DFT results

formula, space group, functional, result
tetragonal Mg15O14, P4/mmm, DFT-r2SCAN, ρ_calc 3.22 g/cm^3; formation energy ΔE_cp relative to the most competing phases 108 meV atom⁻¹; energy of cohesion 5.02 eV per atom; DOS at E_F 0.04 per eV per atom
Ac2TeS2, P63/mmc, r²SCAN+rVV10, ρ_calc 6.41 g/cm^3; formation energy ΔE_cp relative to the most competing phases 25 meV atom⁻¹; energy of cohesion 5.62 eV per atom